First-principles data

* C18H10Cl2O2S2 in P-1, no. 2, pressure: 2 GPa: HSE06+D3 distance from O to its farthest first-shell neighbor 1.224 Å, volumetric strain -11.55 %
* YGaSnSi in P4/mmm, no. 123: DFT (r2SCAN) cell volume per atom 21 A^3/atom
* Hf3Ti3CoSeS in P-6, -1.6% biaxial strain in the (0001) plane: DFT (r2SCAN) ε_⊥ (normal to the (0001) plane) 1.498 %
* Ag7In in Pmmm, no. 47: HSE12s density of states N(E) averaged over approximately E_F ± 0.2 eV 0.234 states/eV per atom
* Ti4CdAg in Pmmn, no. 59: DFT-PBEsol bulk modulus K 112 GPa
* TaIrCo4 in F-43m, no. 216, -1.5% (001) biaxial strain: DFT (r2SCAN) (remark: doubtful) orbital moment of the most magnetic element 0.069 μ_B, E_strained − E_unstrained 6.834 meV per atom, mean biaxial stress (tension positive) -5.988 GPa
* C18H12N2Se2 in P-1, no. 2: rVV10 volumetric mass density 1.908 g/cm^3, ⟨d_NN⟩ 1.200 Å, cell parameter along the b axis 7.939 Å, c-axis lattice parameter 12.82 Å, average distance from the Se site to its first coordination shell 1.851 Å
* C34H24Te2 in C2/c, no. 15: SCAN+rVV10 calculated electronic band gap 0.6 eV
* C6H8Cl2N2Pd in P2/c, no. 13: LAK (remark: doubtful: it includes the strain energy of another functional's geometry) formation energy per atom -0.3 eV atom⁻¹
* Pd2Ni2GeTa in P4mm, no. 99: DFT-PBEsol cell volume per atom 14 A^3/atom
* Ni3InSnS2 in R-3m, no. 166: DFT (r2SCAN) density of states N(E) averaged over approximately E_F ± 0.2 eV 0.444 states/eV per atom
* PdNi2Ag2In in P3m1, no. 156, at the lattice parameters of PdNi2Cu2In: DFT-PBEsol ⟨d_NN⟩ 2.525 Å, ⟨d⟩ from the Ag site to its 14 NNs 2.741 Å
* Hg3CdS2Se2 in Cmm2: PET-MAD-S 1.6 (machine-learned potential) VRH shear modulus G 13.41 GPa, E_VRH 36.97 GPa, Hill-averaged Poisson ratio 0.378, aggregate compressional wave velocity V_P 3.123 km s⁻¹, aggregate shear-wave velocity V_S 1.383 km s⁻¹, Debye temperature from elastic constants 153.6 K
* Sn2PbBi2 in I4/mmm, no. 139: PET-OMat-S (machine-learned potential) min. optical phonon freq. at Γ (imag. as negative) -59.43 cm-1
* Ir7Cd in Fm-3m, no. 225: hybrid DFT (HSE06) calculated electronic band gap 0.0 eV
* L11 PtCu in R-3m, no. 166: BLYP calculated electronic band gap 0.0 eV
* W2FeB2 in P4/mbm, no. 127, ε = +1.5% along [001], all other strain components zero: PBEsol+DMFT max. long-lived d moment (PM state) 1.393 μ_B, instantaneous d-shell moment (maximum over sites) 2.078 μ_B
* Rb4PtAs2 in R-3m, no. 166, pressure: 3 GPa: DFT (r2SCAN) cell parameter a 5.614 Å, c-axis lattice parameter 26.88 Å, volumetric mass density 4.663 g/cm^3, ⟨d_NN⟩ 2.918 Å, min. Pt–1NN distance 2.327 Å, distance from Pt to its farthest first-shell neighbor 2.327 Å
* Fe3Pt2Pd in Imma, no spin: BEEF-vdW (remark: doubtful: it includes the strain energy of another functional's geometry) energy difference E − E(FM start) 884.2 meV per Fe atom
* Sc5Ag4Cd in P4/mmm, no. 123: DFT (LDA) (remark: doubtful: it includes the strain energy of another functional's geometry) formation energy per atom -0.3 eV atom⁻¹
* Fe5Ni7 in C2/m, no. 12: DFT (r2SCAN) (remark: doubtful: it includes the strain energy of another functional's geometry) formation energy per atom -0.1 eV atom⁻¹
* C16H16N2Te4 in P-1: DFT (LDA) (remark: doubtful: it includes the strain energy of another functional's geometry) formation energy per atom 0.1 eV atom⁻¹
* SnGe3Te4 in Pmmm, no. 47: rSCAN reflectance at 589 nm 75.04 %, optical constant n at 589 nm 3.231, extinction coefficient κ (λ = 589 nm) 5.821, optical constant n at 193 nm 1.660, extinction coefficient κ (λ = 193 nm) 1.459
* Li3MoO3H3 in R3, no. 146: RPA@r2SCAN formation energy per atom -1.2 eV atom⁻¹